First-principles data

[PBE0-D3(BJ)/SMD//B3LYP-D4] Ge–Si bond oxidation in GeH2(SiH3)-SiH3 (SiGe cluster model) by aqueous H2O2, 1 M etchant, +3 explicit H2O, multi-step oxidation (remark: this method missed its lab check): ΔG of the reactant complex vs. separated reactants (25 °C) = 27.9 kJ/mol, Gibbs free energy of the intermediate (bond intact) relative to the separated reactants at 25 °C = 96.4 kJ/mol, Gibbs energy of the second transition state relative to the separated reactants (Ge-O forms, Ge-Si breaks, O-O breaks and 2 H transfers, 25 °C) = 115.7 kJ/mol, relative free energy of the product complex (PC) at 25 °C, with the sum of the isolated reactants set to zero = -379.4 kJ/mol